Simulation summary

## corundum (aluminum(III) oxide), Au_Al, defect charge -1, electron spin 1/2, point symmetry ~C1
HSE06 results
total spin population on the Al atoms: 0.00 electrons
total spin population on the Au atoms: 0.57 electrons
total spin population on the O atoms: 0.43 electrons